Pd4Cu5 (space group I4/mmm, no. 139) / HISS / electronic density of states near the Fermi level (within about 0.2 eV): 0.217 states/eV per atom
V2MoAu(101) surface (space group P4/nmm, no. 129), 9.0 Å film / DFT-PBEsol / electronic density of states near the Fermi level (within about 0.2 eV): 1.107 states/eV per atom
V2RhPd2(101) surface (space group I4/mmm, no. 139), 8.0 Å film / DFT-PBEsol / electronic density of states near the Fermi level (within about 0.2 eV): 0.944 states/eV per atom / spin polarisation near the Fermi level: 3.77 % / largest local spin magnetic moment μ_spin: 0.820 μ_B
Ba6O5F(010) surface (space group C2/m, no. 12), 11.6 Å film / optB88-vdW / electronic density of states near the Fermi level (within about 0.2 eV): 0.217 states/eV per atom
Nb2Au, (100) thin film, about 8 Å thick, with Ta for the outermost Nb / DFT-PBEsol / electronic density of states near the Fermi level (within about 0.2 eV): 0.820 states/eV per atom
V3CoNi2(110) surface (space group P4/mmm, no. 123), 8.9 Å film / DFT-PBEsol / electronic density of states near the Fermi level (within about 0.2 eV): 1.123 states/eV per atom
Fe2Pd7 (space group Fmmm, no. 69) / DFT (r2SCAN) / electronic density of states near the Fermi level (within about 0.2 eV): 0.548 states/eV per atom / spin polarisation near the Fermi level: -50.49 % / largest local spin magnetic moment μ_spin: 3.566 μ_B
Sc2SbS(11-20) surface (space group R3m, no. 160), 5.6 Å film / DFT-PBEsol / electronic density of states near the Fermi level (within about 0.2 eV): 0.671 states/eV per atom
La2Cu3Si(10-10) surface (space group P63/mmc, no. 194), 4.8 Å film / vdW-DF-cx / electronic density of states near the Fermi level (within about 0.2 eV): 1.020 states/eV per atom
Mg7Sn(100) surface (space group I4/mmm, no. 139), 11.2 Å film / DFT (r2SCAN) (remark: doubtful) / electronic density of states near the Fermi level (within about 0.2 eV): 0.445 states/eV per atom
BaAg2Zn2(100) surface (space group I4/mmm, no. 139), 7.1 Å film / WC (remark: doubtful) / electronic density of states near the Fermi level (within about 0.2 eV): 0.397 states/eV per atom
CoSeS (space group P3m1, no. 156), nanosheet, 1 layer / DFT (LDA) / electronic density of states near the Fermi level (within about 0.2 eV): 0.507 states/eV per atom
Fe4PdNi7 (space group P-1), (001) surface, 6.1 Å film / DFT (r2SCAN) / electronic density of states near the Fermi level (within about 0.2 eV): 0.801 states/eV per atom / spin polarisation near the Fermi level: -62.53 % / largest local spin magnetic moment μ_spin: 3.289 μ_B
BaGa(100) surface (space group I4/mmm, no. 139), 7.3 Å film / DFT (r2SCAN) / electronic density of states near the Fermi level (within about 0.2 eV): 0.967 states/eV per atom
BaMgGaSn2 (space group I-4m2, no. 119) / DFT (r2SCAN) / electronic density of states near the Fermi level (within about 0.2 eV): 0.458 states/eV per atom
TiNb2Si6(001) surface (space group C222, no. 21), 13.1 Å film / hybrid DFT (HSE06) / electronic density of states near the Fermi level (within about 0.2 eV): 0.466 states/eV per atom